formula; space group; system; method; median heat-carrier MFP [nm]; median vg (heat carriers) [km/s]; median relaxation time of heat-carrying phonons [ps]
europium thioaluminate; No. 66; at 600 K; r2SCAN meta-GGA; 7.2; 2.6; 2.4
Bi₂O₅Ti; No. 36; at 300 K; r2SCAN meta-GGA; 5.4; 1.9; 3.5
CaMnO₆Te; No. 149; at 300 K; r2SCAN+U; 43; 3.3; 13
gallium orthoniobate; No. 12; at 600 K; r2SCAN meta-GGA; 18; 3.3; 4.4